BiOCl(001) [P4/nmm] deposited on SrZrO3(100) [Pm-3m]
functional: r2SCAN+rVV10 with HSE06 band edges
valence band offset (film relative to the substrate): -2.31 eV
conduction band offset (film relative to the substrate): -3.80 eV

ZnSb(001) [Pbca] deposited on K2S3(110) [Cmc2_1]
functional: r2SCAN+rVV10 with HSE06 band edges
valence band offset (film relative to the substrate): 1.41 eV